{"compound": "Si(100)-(2×1), with one F on each dimer atom", "system": "Si atom (in H8NSi3; bonded to 3 H and N; one of 2 alike) of reacted trisilylamine (split into FH8NSi3 (with F from the slab, with no bond to the surface) and H (on Si)), coverage 0.85 per nm²", "method": "r²SCAN+rVV10", "remark": "other products may be lower", "minimum Si–H bond length [angstrom]": 1.48, "d_max(Si–H) [angstrom]": 1.49, "Si-N bond distance [angstrom]": 1.75, "height h above the top non-H atom of the adsorbate-free slab [angstrom]": 2.0}